Compound & Symmetry & System & Functional & Remark & Result \\
\hline
corundum (Al2O3) & - & H at the O position, q = -2, S = 1/2, H displaced into an interstitial-vacancy-like configuration, defect density 1e20 cm⁻³, without electron-phonon scattering, isotropic average & PBEsol (partly with r2SCAN force constants) + T-matrix and Boltzmann transport & the same calculation in r2SCAN missed its lab check on dopants that give free carriers; the defect's scattering is probably a little low; leaves out scattering by the defect's spin or reorientation & LTC at 300 K with a 20 nm boundary MFP 9.63 W/m-K; LTC at 300 K with a 100 nm boundary MFP 13.9 W/m-K; LTC at 300 K with a 1000 nm boundary MFP 19.0 W/m-K \\
monoclinic ZrO2 & - & H at an interstitial site adjacent to Al at the Zr position, charge -1, spin 1/2, about C1 symmetry, nucleus: Zr with 7 O at 2.08 to 2.25 Å, 3.31 Å from the atom with the most spin & r2SCAN on HSE06 geometries & not checked against measurements; this charge is never the stable one & ⁹¹Zr nuclear quadrupole coupling constant (NQCC) -17.1 MHz \\
amorphous In-Zn oxide (In:Zn = 1:5) & - & Zn atom (with a share of the trapped electrons; neighbours O at 1.97, 2.04 and 2.10 Å; nearest metal Zn at 2.58 Å; 1.64 Å from the defect) at an O vacancy with one H 2.2 Å away (charge -1; as H on metal; the missing O was bonded to 4 Zn; the metals nearest to the vacant site are Zn at 1.6 Å, Zn at 1.6 Å, Zn at 1.9 Å, Zn at 2.3 Å and Zn at 3.4 Å) & DFT (r2SCAN) & such values missed their lab check; a learned potential made the glass; it may ionize in a larger cell; metals trap two of the electrons, and in HSE06 such forms are almost never as stable as charge +1 & ⁶⁷Zn C_Q -17.7 MHz; quadrupolar asymmetry parameter ηQ 0.43 \\
short-circuited Cr/BaTiO3/Cr heterostructure (tetragonal P4mm film, all layers (001)-oriented) & - & 16 cation planes thick, ending in TiO2 below and BaO above, bcc Cr strained to fit the film, abrupt single-domain model, polarized away from the top interface, reached by spontaneous reversal from the opposite polarity, planes counted from the interface that the polarization points away from & r2SCAN+rVV10 & not checked against measurements & electronic density of states D(EF) in cation layer 1 0.038 per eV per cation; electronic density of states D(EF) in cation layer 2 0.42 per eV per cation; electronic density of states D(EF) in cation layer 3 0.0056 per eV per cation; electronic density of states D(EF) in cation layer 4 0.53 per eV per cation; electronic density of states D(EF) in cation layer 5 0.0055 per eV per cation; electronic density of states D(EF) in cation layer 6 0.36 per eV per cation \\
Ga interstitial in a-Ta75Si25 & - & initially placed in the largest voids and relaxed, averaged over sites & DFT (r2SCAN) & a learned potential made the glass & Bader charge of Ga at its equilibrium site -0.74 e; Bader volume of Ga at its equilibrium site 15.3 Å3; atomic magnetic moment of Ga at a local energy minimum 0 μB; shortest interatomic distance from Ga after relaxation 2.46 Å \\
Ba interstitial in a-La2O3 & - & net charge +2, mean of the cells & HSE06 on r2SCAN geometries & not checked against measurements; a learned potential made the glass; the glass settles at the lowest site, which raises the barrier; a lower path may be missing & Em (10 Å, from lowest-energy site) 4.33 eV \\
amorphous Si3N4 with 4.3 NH2 and 4.3 NH per nm² & - & band of the symmetric C-H stretch of CH3 bonded to N (mixed with the C-H stretch of CH3 bonded to N; the lower in wavenumber of 2 such; 4 modes per cell) at the reacting site after the step N-H* + Hf(NMe2)4 → N-Hf(NMe2)3* + HNMe2, 1.2 nm² cell & rev-vdW-DF2 & not checked against measurements; one small patch, and a learned potential made the glass; the product may have lower forms & IIR per cell (E ⊥ surface) 150 km/mol \\
amorphous mixed oxide of indium, gallium and zinc in the atomic proportions 3:1:2 & - & O atom (bonded to 2 In, 1 Ga and 1 Zn; 2.30 Å from the defect) at interstitial H (charge -1; as a hydroxyl; nearest metals Ga at 2.3 Å, In at 2.6 Å, In at 2.8 Å, In at 2.8 Å and Ga at 3.0 Å) & DFT (r2SCAN) & such values missed their lab check; a learned potential made the glass; it may ionize in a larger cell; metals trap two of the electrons, and in HSE06 such forms are almost never as stable as charge +1 & electric quadrupole coupling constant C_Q of the O-17 nucleus 2.54 MHz; quadrupolar asymmetry parameter ηQ 0.42 \\
H interstitial in amorphous In-Ti-O (In:Ti = 5:1) & - & S6 (155-atom structural model) & HSE06 (relaxed in HSE06) + transition-state theory with r2SCAN prefactors & a learned potential made the glass; the activation energy is too high, to judge by measurements on In-Ga-Zn oxides & effective activation energy of defect diffusion, charge state +1, 100 to 400 °C 1.32 eV; common logarithm of the pre-exponential diffusion constant D₀ in cm² s⁻¹, charge state +1, 100 to 400 °C -0.7 \\
Co(acac)3 adsorbed on Si-terminated CoSi2(111) precovered with 4.0 I per nm² & - & 1.49 nm² cell, acac: acetylacetonate & r2SCAN+rVV10//rev-vdW-DF2 & the same calculation in rev-vdW-DF2 missed its lab check on clean surfaces & energy of adsorption (negative = exothermic) -1.13 eV \\
zinc-blende InP & No. 216 & P vacancy adjacent to Sn at the In position, charge +1, spin 1/2, about Cs symmetry, nucleus: In with 4 P at 2.55 to 2.58 Å, 4.22 Å from the atom with the most spin, mean of 2 alike & DD-PBE0 on HSE06 geometries & this charge is never the stable one & Voronoi spin population of the atom 0.013 electrons \\
TS2 for H3O⁺-promoted hydrolytic cleavage of the Ge–Se bond of GeH2(OH)–SeGeH3, a cluster model of GeSe, in water & - & 3 further explicit waters, etchant at 1 mol/L, associative path; at this point: Ge-O forms & B3LYP-D4/C-PCM & the vibrations don't confirm a saddle & length of the Ge–Se bond to the leaving group 2.492 Å; imaginary frequency magnitude 20 1/cm; d(Ge–O) of the forming bond 3.213 Å; attack angle relative to the bond to the leaving group 176 ° \\
adsorbate-free Si(100) with tilted dimers in a p(2×2) arrangement & - & band of the rock of CH3 bonded to Si (mixed with the antisymmetric Si-C stretch of CH3 bonded to Si; the 2nd highest in wavenumber of 3 such; one mode per cell) at the reacting site after the step SiMe3Cl → SiMe3* + Cl*, 1.2 nm² surface cell & DFT (PBEsol) & not checked against measurements; the product may have lower forms; rough, from few k-points & per-cell infrared absorption intensity summed over x and y in the surface plane 8.7 km/mol \\
the gas-phase addition MoOCl3 + Si2H6 → Mo(SiH3O)(SiH3)Cl3 & - & - & transition-state theory with Eckart tunneling on CCSD(T)//ωB97X-D3(BJ) (ωB97X-V for some structures) & not checked against measurements; may be far slower at low pressure; its basis overbinds saddles with such heavy atoms, so the barrier is probably too low & base-10 logarithm of the limiting high-pressure rate constant k∞ in cm³ molecule⁻¹ s⁻¹ at 100 °C -26.9; base-10 logarithm of the limiting high-pressure rate constant k∞ in cm³ molecule⁻¹ s⁻¹ at 200 °C -24.5; base-10 logarithm of the limiting high-pressure rate constant k∞ in cm³ molecule⁻¹ s⁻¹ at 300 °C -22.9; base-10 logarithm of the limiting high-pressure rate constant k∞ in cm³ molecule⁻¹ s⁻¹ at 400 °C -21.7 \\
the reaction Ta(CH3O)4N* + H* → Ta(CH3O)3N* + CH3OH* on N-terminated ε-TaN(10-11) & - & - & rev-vdW-DF2 & this method missed its lab check; the saddle is only one stage's, and another may be higher; a lower path, on which other bonds change too, may exist; a much lower path may exist; DFT didn't follow the whole path & barrier height from the separately adsorbed reactants 1.95 eV \\
H interface diffusion at the Cu(111) ∥ Ru(0001) CSL interface & - & CSL-type match of 13:12 surface cells, in-plane rotation 16.1°, Ru strain -2.7% and -2.7% & DFT (r2SCAN) & this method missed its lab check; an idealized interface & total activation energy for diffusion along [-101] 0.36 eV; total activation energy for diffusion along [1-21] 0.36 eV; activation energy in the easiest direction minus the bulk value 0.00 eV; lowest grain-boundary diffusion activation energy relative to bulk, including the segregation energy -0.34 eV \\